According to HSE06 hybrid DFT, H_i point defect near the interface of a-HfO2 on a-InGa3Zn2O8 (6.0 Å into the amorphous HfO2 from interface 2, bonded to 1 O at charge +1, bonded to 2 Hf at charge -1) (remark: one site in one model; shallow levels aren't counted) has a stable charge q between the valence and conduction band edges of a-InGa3Zn2O8 of 1 e.

At the HSE06 hybrid DFT level, H_i point defect near the interface of a-Al2O3 on a-InGa3Zn2O8 (5.7 Å into the amorphous Al2O3 from interface 2, bonded to 1 O at charge +1, bonded to 2 Al at charge -1) (remark: one site in one model; shallow levels aren't counted) shows a stable charge q between the valence and conduction band edges of a-InGa3Zn2O8 of 1 e.